FeSi-type RuSi, Cr substitutional on Ru (CrRu), 1/16 substitution by PBEsol => energy of substitution 0.8 eV
Ga2CuRh2MnTi2 [P-4m2], neutral Mn-on-Ga antisite defect (MnGa), calculated in a cell of 32 atoms by BEEF-vdW => mean density of states in a window of roughly ±0.4 eV centred on EF 0.485 states/eV per atom, DOS spin polarization near EF 4.72 %, total magnetization of the cell 4.137 μB, largest single-site spin moment (m_max) 3.520 μB
ZnMg2BN3 [P63/mmc], neutral vacant B site (VB), calculated in a cell of 42 atoms by LDA => total magnetization of the cell 1 μB, largest single-site spin moment (m_max) 0.278 μB
NbFeBa2O6 [Fm-3m] by vdW-DF-C09 (remark: not the ground state) => calculated highest occupied to lowest unoccupied eigenvalue gap 0.000 eV
Ge15Si [Cm], neutral Si-on-Ge antisite defect (SiGe) (site 14 of 15), 64-atom cell, Ge-rich growth conditions by MACE-MPA-0 (machine-learned potential) => ΔEf 0.0 eV
PbMg2S3 [P-3m1], (11-20) slab, d_slab = 3.8 Å by PBEsol => E_surf 0.4 J/m2
Ag2Au2La [I4/mmm], (100) slab, d_slab = 4.0 Å by r2SCAN => mean density of states in a window of roughly ±0.2 eV centred on EF 0.808 states/eV per atom
BaMn2Sn2 [I4/mmm], neutral Sn-on-Mn antisite, 25-atom cell by PBEsol => average outward movement of the atoms coordinating the defect site 0.175 Å, maximum host-atom displacement 0.191 Å
AlPd2Pt [I4/mcm], (101) slab, d_slab = 8.9 Å by LDA (remark: doubtful: it includes the strain energy of another functional's geometry) => E_surf 2.1 J/m2
AlBa3O5 [I4/mcm], Rb substitutional on Ba (RbBa) (10-fold site), 1/24 substitution by r²SCAN+SOC => mean density of states in a window of roughly ±0.4 eV centred on EF 0.844 states/eV per atom
Ba2Pd6SnSb [C2/m], neutral Ba vacancy, 30-atom cell by GAM => mean density of states in a window of roughly ±0.4 eV centred on EF 0.449 states/eV per atom
Hf3ZrTi2Ag6 [Cmm2] by HSE06 => calculated VBM–CBM gap 0.0 eV
SnBaS3 [Pnma], (010) slab, d_slab = 3.9 Å by PBEsol => E_surf 0.3 J/m2
Sr3SiO5 [P4/ncc] by HSE06 => calculated widest DOS gap near the Fermi level EF 5.555 eV, calculated highest occupied to lowest unoccupied eigenvalue gap 5.555 eV
Hf4S3Se3Te2 [P3m1], neutral vacant Hf site (VHf) (site 3 of 4), calculated in a cell of 36 atoms by r²SCAN+D3(BJ) => average outward movement of the atoms coordinating the defect site 0.167 Å, maximum host-atom displacement 0.771 Å
Zr4AsN2S [P-6m2], neutral vacant Zr site (VZr) (site 1 of 2), 32-atom supercell, elemental reference states by HSE06 (remark: doubtful: it includes the strain energy of another functional's geometry) => ΔEf 2.0 eV
Hf3MoC4 [P-1], N substituting for C (next to 5 Hf and 1 Mo), 1 in 16 by r2SCAN (remark: doubtful) => energy of substitution -1.8 eV
Bi3Sn2Au6Sb [Amm2] by r2SCAN => aggregate shear-wave velocity VS 1.192 km s⁻¹, θD from elastic constants 138.4 K
alpha-Nb2C [Pnma] by HSE06 => calculated VBM–CBM gap 0.0 eV [experimental value: NbC0.5 (alloy, orthorhombic): band gap = 0 eV (a metal, no gap)]
La4GeSb, slab model of the (001) surface, film thickness ~9 Å, plane indexed on the ordered lattice, P replacing the outermost Sb atoms by LDA (remark: doubtful) => mean density of states in a window of roughly ±0.2 eV centred on EF 1.542 states/eV per atom
ZrTiN2 [C2/m], (010) surface, 7.8 Å film by r2SCAN => work function Φ 3.1 eV
SnCaK2O4 [P2/m], neutral Ca-on-K antisite defect (CaK) (site 2 of 2), 32-atom supercell, elemental reference states by LDA (remark: doubtful: it includes the strain energy of another functional's geometry) => ΔEf -1.3 eV
CdBe2Se3 [Fdd2], (010) slab, d_slab = 11.6 Å by PBEsol+D3 (remark: doubtful: it includes the strain energy of another functional's geometry) => E_surf 0.7 J/m2
Sr2As [I4/mmm], (100) slab, d_slab = 9.5 Å by PBEsol => E_surf 0.4 J/m2
NiCoSi [Pnma], Mo substitutional on Co (MoCo), 1/8 substitution by mTASK => mean density of states in a window of roughly ±0.4 eV centred on EF 0.755 states/eV per atom
CoRu5W2 [Amm2], Mo substitutional on W (MoW) (site 1 of 2), 1/8 substitution by PBEsol => energy of substitution 0.0 eV
rock-salt YS [Fm-3m], Se substituting for S, 25% Se by PBEsol => mean density of states in a window of roughly ±0.4 eV centred on EF 0.431 states/eV per atom
MgBaS2 [Pmmn], (100) slab, d_slab = 12.5 Å by WC => ionisation energy 4.8 eV
Rb4OBr2 [I4/mmm], (100) slab, d_slab = 8.1 Å by PBEsol => ionisation energy 2.3 eV
In3P2Sb [Cmc21], (110) surface, 8.4 Å film by HSE06 => average distance from each atom to its closest neighbor 2.566 Å, distance between the top and bottom atomic planes of the slab 7.789 Å, closest atom–atom distance 2.486 Å
MnRb2Se2 [Ibam] by r²SCAN+rVV10 (remark: not the ground state) => calculated widest DOS gap near the Fermi level EF 1.909 eV, calculated highest occupied to lowest unoccupied eigenvalue gap 1.909 eV
AlCuCo [P3m1], Pt substitutional on Cu (PtCu), doped with 25% platinum by PBEsol => mean density of states in a window of roughly ±0.4 eV centred on EF 0.843 states/eV per atom, DOS spin polarization near EF -33.83 %, total magnetization of the cell 3.668 μB, largest single-site spin moment (m_max) 1.004 μB